DFT results

According to HSE, Al on Si's site next to C on Si's site in 4H-SiC (P63mc) (4H polytype, charge 0, spin 1/2, on the quasi-cubic site of Si and the quasi-cubic site of Si, about C1 symmetry, nucleus: Si with 4 C at 1.86 to 1.94 Å, 1.94 Å from the atom with the most spin) (remark: the isotropic part lacks core polarization) has a principal ²⁹Si hyperfine value (smallest in size) of 22.4 MHz, a principal ²⁹Si hyperfine value (middle in size) of 23.5 MHz and a principal ²⁹Si hyperfine value (largest in size) of 24.1 MHz. According to HSE, the Zn_Si–Naᵢ center in diamond cubic Si (charge 0, spin 1/2, about Cs symmetry, nucleus: Si with 4 Si at 2.35 to 2.36 Å, 6.05 Å from the atom with the most spin, mean of 2 alike) (remark: probably depends on the cell's size; the isotropic part lacks core polarization) has a principal ²⁹Si hyperfine value (smallest in size) of -3.22 MHz, a principal ²⁹Si hyperfine value (middle in size) of -3.52 MHz and a principal ²⁹Si hyperfine value (largest in size) of -14.4 MHz.